crystal & case & functional & remark & migration barrier in the easiest direction minus the bulk's, plus the segregation energy [eV] \\
\hline
diffusion of the pair of substitutional Ag and a vacancy on Si sites along the (114)[1-10] symmetric tilt grain boundary in C11b WSi2 & - & RPBE & not checked against measurements; may be too low, as the bulk's cell is small & -2.55 \\
diffusion of the Al self-interstitial along the coincidence interface of RuAl(110) with Ti-terminated TiN(111) & matched at 13:21 surface cells, rotated by 11.3°, TiN strained by 1.7% and -1.2% & RPBE & the same calculation in r2SCAN missed its lab check; an idealized interface; the defect's lowest form includes an antisite, and might come apart; may depend on the cell's width; a path might leave an antisite behind & -0.92 \\
diffusion of the pair of substitutional S and a vacancy on Si sites along the coincidence interface of tetragonal MoSi2(110) with two sheets of graphene & matched at 4:13 surface cells, rotated by 13.9°, graphene strained by 2.1% and 1.8% & rev-vdW-DF2 & the same calculation in r2SCAN missed its lab check; an idealized interface; may be too low, as the bulk's cell is small & -2.30 \\